compound; case; theory; remark; charge-state transition level (0/-1) under the CBM [eV]; charge-state transition level (0/-1) referenced to the VBM [eV]
single N-for-O substitution in an amorphous InGaZnO4 model obtained by cooling at 270 K ps⁻¹; at an O site originally bonded to Zn at 1.87 Å, Zn at 1.98 Å, In at 2.08 Å, In at 2.22 Å; HSE06 (relaxed in HSE06); "a learned potential made the glass; not checked against measurements, and a related check on crystals missed; one site in one model"; 1.02; 1.38